HSE06 run on Pt3GeBi5, film with its surfaces parallel to the (10-10) planes, about 11 Å thick (on the ordered crystal's own axes) (remark: doubtful: this k-mesh is coarse for a metal) finished: work function φ = 4.30 eV
r2SCAN+rVV10 run on TaMo3Se8 (Pm, monoclinic), two-dimensional (2D) nanosheet, 2 layers finished: work function φ = 5.54 eV
HSE06 run on TaPd2Zn, (110) film, about 8 Å thick finished: work function φ = 4.40 eV
HSE06 run on ZrTiAg, film with its surfaces parallel to the (101) planes, about 10 Å thick, with Au for the outermost Ag (remark: doubtful) finished: work function φ = 3.91 eV
HSE06 run on TiNbCN (C2/m), (110) surface, 7.8 Å film finished: work function φ = 3.06 eV
r²SCAN run on SrAuGa2Sn (Imm2, orthorhombic), (010)-oriented surface, 9.3 Å film finished: work function φ = 3.85 eV
HSE06 run on Sc3Ru2Ni (P4/mmm, tetragonal), (110)-oriented surface, 9.0 Å film finished: work function φ = 3.93 eV
PBEsol run on ZrMoGe (Pnma), (010) surface, 5.3 Å film finished: work function φ = 4.03 eV
rev-vdW-DF2 run on RuBiAs (P2_1/c, monoclinic), (010)-oriented surface, 9.7 Å film finished: work function φ = 4.56 eV
HSE06 run on Pt3Cu (P4/mmm, tetragonal), (110)-oriented surface, 5.8 Å film finished: work function φ = 5.34 eV
PBEsol run on IrPdCuGa (F-43m, cubic), (110)-oriented surface, 8.4 Å film finished: work function φ = 5.05 eV
r2SCAN+rVV10 run on ZrNbNiP (P2_1/m, monoclinic), (010)-oriented surface, 7.1 Å film finished: work function φ = 3.86 eV
PBEsol run on Hf2ZnN (R-3m, rhombohedral), (11-20)-oriented surface, 8.0 Å film finished: work function φ = 3.33 eV
r²SCAN run on Ca4SnP (P4/mmm, tetragonal), (101)-oriented surface, 16.4 Å film finished: work function φ = 1.96 eV
HSE06 run on NbVMn2, film with its surfaces parallel to the (110) planes, about 10 Å thick finished: work function φ = 4.68 eV
r2SCAN+D3(BJ) run on Ti2Sn3Se10 (C2/m, monoclinic), two-dimensional (2D) nanosheet, 2 layers finished: work function φ = 5.99 eV
r²SCAN run on IrPd8 (I4/mmm, tetragonal), (001)-oriented surface, 3.9 Å film finished: work function φ = 4.95 eV
HSE06 run on Sc4RhAu2Ag (R-3m, rhombohedral), (11-20)-oriented surface, 4.7 Å film finished: work function φ = 3.43 eV
LDA run on Y3Ni2Si2 (Immm, orthorhombic), (010)-oriented surface, 6.1 Å film finished: work function φ = 3.83 eV
r²SCAN run on Ba5Ag (P4/mmm, tetragonal), (110)-oriented surface, 8.8 Å film finished: work function φ = 2.29 eV
mBEEF run on TlFeS2 (C2/m, monoclinic), (100)-oriented surface, 15.1 Å film (remark: not the ground state; doubtful) finished: work function φ = 4.24 eV
rev-vdW-DF2 run on FeSbSe (P2_1/c, monoclinic), (100)-oriented surface, 11.3 Å film finished: work function φ = 4.76 eV
r²SCAN run on CoAu8 (I4/mmm, tetragonal), (100)-oriented surface, 8.7 Å film (remark: not the ground state) finished: work function φ = 4.96 eV
BEEF-vdW run on Be4B (P4/nmm), (100) surface, 10.0 Å film finished: work function φ = 4.99 eV